Computed values

We ran BEEF-vdW, with its ensemble's spread on CaWO₄ [I4₁/a, #88] and found that its formation energy per atom is -2.71 eV per atom. In experiments on it, the formation enthalpy is -1645.2 kJ/mol, or -2.8418 eV/atom (single crystal, 298 K).